First-principles data

* GaAlInB5N8 (Pm, no. 6): GGA-PBEsol (remark: doubtful: the cell and its end members may not have kept one structure) ΔH_mix relative to GaAl2B5N8 (Pm) and GaIn2B5N8 (Pm) 84.04 meV atom⁻¹